Calculated properties

LiSc3Pa3S8 in R-3m by r²SCAN → ρλ along the worst axis 35.4 ×10⁻¹⁶ Ω m², transport spin polarization Pt -30 %
monoclinic CuCaSr in No. 12 by r²SCAN → ρλ along the worst axis 25.6 ×10⁻¹⁶ Ω m²